Simulation summary

- clean W(110) surface, full inhibitor layer of thiophene (bound by thiophene → C4H4S*), A = 1.48 nm², θ = 2.7 molecules nm⁻²: r2SCAN+rVV10 average length of the C–W bonds anchoring the molecules to the surface 2.32 Å, average length of the S–W bonds anchoring the molecules to the surface 2.50 Å, average Bader partial charge of the largest surface-bound fragment of a molecule -1.85 e, difference in cell dipole moment, inhibited minus uninhibited surface (positive if its positive end points outward) 1.16 e Å